Computed values

Compound & System & Method & Result \\
\hline
the reactant complex of the gas-phase ligand exchange Rh(CH2CHCH2)3 + AlCl3 → Rh(CH2CHCH2)2Cl + Al(CH2CHCH2)Cl2 & singlet & ωB97X-D3(BJ) & Al–C distance (bond formed in the reaction) 2.13 Å; MBO of the Al–C bond that forms in the reaction 0.64 \\
gas-phase reaction Al(CH3)3 + Si(OOH)(OSiH3)3 → Al(OOSi(OSiH3)3)(CH3)2 + CH4 & second reactant: a molecular model of a hydroperoxide; surface modeled: silica & ωB97X-D3(BJ) & reacting Al-C bond length in reactant 1 1.96 Å; BO_Mayer(Al–C) of the reacting bond in reactant 1 1.05; Al Hirshfeld charge (first reactant) 0.59 e; bond distance d(H–O) (reactant 2, reacting bond) 0.97 Å; Mayer bond order of the reacting H-O bond in the second reactant 0.96 \\